rev-vdW-DF2 run on one Au atom on a perfect, vacancy-free 1H-NbS2 ML sheet (freestanding), where it lands (remark: the same calculation in r2SCAN+rVV10 missed its lab check) finished: perpendicular distance from the mid-plane of the sheet = 2.92 angstrom
r²SCAN+rVV10 run on Ca single atom on freestanding graphene with a V_6 hole (one C6 ring removed) edged by 6 substitutional N atoms, where it lands (remark: this method missed its lab check) finished: perpendicular distance from the mid-plane of the sheet = 0.00 angstrom
r²SCAN+rVV10 run on one Ti atom on free-standing monolayer h-BN with a divacancy, where it lands (remark: this method missed its lab check) finished: perpendicular distance from the mid-plane of the sheet = 0.98 angstrom
r²SCAN+rVV10 run on single Hf atom on freestanding graphene with an alternating N/O-substituted divacancy of 4 rim atoms, at the transition state for passing through finished: perpendicular distance from the mid-plane of the sheet = 0.70 angstrom, Bader charge of Hf = 1.95 e, d_min(Hf–O) = 1.89 angstrom, d_min(Hf–N) = 2.11 angstrom, d_min(Hf–C) = 2.30 angstrom, energy cost of deforming the sheet = 5.41 eV
r²SCAN+rVV10 run on single Cr atom on free-standing ML 1H-WS2 with a pair of nearest-neighbour vacant S columns, where it lands (remark: this method missed its lab check) finished: perpendicular distance from the mid-plane of the sheet = 2.09 angstrom
r²SCAN+rVV10 run on single Mo atom on freestanding graphene with a double vacancy, at the transition state for passing through finished: perpendicular distance from the mid-plane of the sheet = 0.15 angstrom, Bader charge of Mo = 1.54 e, Hirshfeld atomic spin moment, Mo = 1.72 μ_B, total magnetization = 2 μ_B, d_min(Mo–C) = 1.92 angstrom, energy cost of deforming the sheet = 3.25 eV
rev-vdW-DF2 run on Ag adatom on free-standing 1H-TaS2 monolayer with a Ta monovacancy, at the transition state for passing through finished: perpendicular distance from the mid-plane of the sheet = 1.10 angstrom, Bader charge of Ag = 0.29 e, Hirshfeld atomic spin moment, Ag = 0.00 μ_B, total magnetization = 0 μ_B, d_min(Ag–S) = 2.37 angstrom, d_min(Ag–Ta) = 3.04 angstrom
r²SCAN+rVV10 run on one Ru atom on a perfect, vacancy-free 1H-WSe2 ML sheet (freestanding), where it lands (remark: this method missed its lab check) finished: perpendicular distance from the mid-plane of the sheet = 2.79 angstrom
r²SCAN+rVV10 run on free-standing monolayer 1H-MoS2 with one Re_Mo substitutional defect and one adsorbed Ta atom, at the transition state for passing through finished: perpendicular distance from the mid-plane of the sheet = 0.71 angstrom, Bader charge of Ta = 1.62 e, Hirshfeld atomic spin moment, Ta = 0.00 μ_B, total magnetization = 0 μ_B, d_min(Ta–S) = 2.31 angstrom, d_min(Ta–Re) = 2.52 angstrom
r²SCAN+rVV10 run on one Mg atom on a perfect, vacancy-free 1H-MoTe2 ML sheet (freestanding), where it lands (remark: this method missed its lab check) finished: perpendicular distance from the mid-plane of the sheet = 4.20 angstrom
r²SCAN+rVV10 run on Ag adatom on free-standing graphene with a H-passivated six-atom pore (one ring missing), one H on each of the 6 rim atoms, where it lands (remark: this method missed its lab check) finished: perpendicular distance from the mid-plane of the sheet = 2.21 angstrom
r²SCAN+rVV10 run on single In atom on freestanding graphene with a double vacancy, where it lands (remark: this method missed its lab check) finished: perpendicular distance from the mid-plane of the sheet = 2.17 angstrom
r²SCAN+rVV10 run on one Sb atom on free-standing pristine monolayer 1H-MoS2, where it lands (remark: this method missed its lab check) finished: perpendicular distance from the mid-plane of the sheet = 3.94 angstrom
r²SCAN+rVV10 run on single Au atom on free-standing ML 1H-WSe2 with a pair of nearest-neighbour vacant Se columns, at the transition state for passing through finished: perpendicular distance from the mid-plane of the sheet = 0.00 angstrom, Bader charge of Au = -0.81 e, Hirshfeld atomic spin moment, Au = 0.10 μ_B, total magnetization = 1 μ_B, d_min(Au–W) = 2.45 angstrom, energy cost of deforming the sheet = 3.27 eV
r²SCAN+rVV10 run on single Sb atom on freestanding 1T-TiS2 monolayer with two S vacancies at nearest sites on opposite faces, where it lands (remark: this method missed its lab check) finished: perpendicular distance from the mid-plane of the sheet = 1.73 angstrom
r²SCAN+rVV10 run on lone Bi atom on free-standing graphene with a V3 trivacancy, where it lands (remark: this method missed its lab check) finished: perpendicular distance from the mid-plane of the sheet = 1.34 angstrom